Computed values

β-phase Si3N4 (0001) surface with areal densities of 6.0 NH2/nm² and 6.0 NH/nm², band of the C-C stretch of CH3 bonded to C (mixed with the rock of CH3 bonded to C; one mode per cell) at the reacting site after the step N-H* + Hf(NEtMe)4 → N-Hf(NEtMe)3* + HNEtMe, A_cell = 1.5 nm² by rev-vdW-DF2 (remark: the product may have lower forms) → average length of the bonds undergoing the stretching vibration 1.535 Å